When a (001)-oriented slab of CdO (~12 Å thick) is calculated with LDA (remark: doubtful), the density of states within about 0.2 eV of the Fermi level is 0.059 states/eV per atom.